InTl/a-HfO2 gate stack by DFT-r2SCAN (remark: a learned potential made the glass) -> work function of the parted electrode 3.643 eV, unrelaxed work of separation 0.352 J/m²
Ge substituting for Si at the Al(001)/Si(001) interface, 1.69×10¹⁴ per cm² by DFT-r2SCAN (remark: an idealized interface; this method failed its lab check) -> electron barrier 0.62 eV, hole barrier 0.16 eV
NbIr on diamond(001) by r2SCAN with HSE06 band edges (remark: this method failed its lab check) -> electron barrier 4.04 eV, hole barrier 1.26 eV
RuAl(110) (Pm-3m) grown on LaScO3(001) (Pnma) by r2SCAN+rVV10 (remark: this method failed a lab check: work of separation) -> work of separation 1.59 J/m²
amorphous SiO2/largely crystalline HfO2 with an oxide layer of 50% La and 50% W, at 10.9×10¹⁴ cations/cm² by DFT-r2SCAN (remark: a learned potential made the glass; this method failed its lab check) -> threshold shift -0.725 V, added thickness 5.447 Å, energy per cation from its crystalline oxide -0.345 eV
ML HfS2 on a Sn(101) electrode by r2SCAN+rVV10 with HSE06 band edges (remark: this method failed a lab check: a barrier's change between two contacts, against spectra) -> electron barrier 0.294 eV, hole barrier 1.759 eV
a-B0.6Al0.4O1.5/Si heterojunction by DFT-r2SCAN (remark: a learned potential made the glass; this method failed its lab check) -> insulator density 2.106 g/cm³, insulator's optical permittivity 2.210
Sr2Ru3O10(110) (C2/m)/NaI(100) (Fm-3m) interface by r2SCAN+rVV10 with HSE06 band edges (remark: this method failed a lab check: a barrier's change between two metals on one substrate) -> electron barrier 3.75 eV, hole barrier 0.72 eV
crystalline Re3Ni/a-HfSiO4 gate stack, with 7 O/nm² at the interface by DFT-r2SCAN (remark: a learned potential made the glass; this method failed its lab check) -> effective work function 5.513 eV
Pt2Si(001)/Si(001) interface with Al substituted for Si, 1.69×10¹⁴ per cm² by DFT-HSE06 (remark: an idealized interface; the same calculation in r2SCAN failed its lab check) -> shift of the electron barrier (doped less clean) 0.24 eV
Mg substituting for Ga at the As-terminated ErAs(001)/GaAs(001) interface, 1.56×10¹⁴ per cm² by DFT-r2SCAN (remark: the Fermi level reaches a band edge; an idealized interface; this method failed its lab check on Si and Ge) -> shift of the electron barrier (doped less clean) -0.01 eV
ScPt3/BeTe(110) interface by r2SCAN with HSE06 band edges (remark: this method failed its lab check) -> electron barrier 1.86 eV, hole barrier 0.55 eV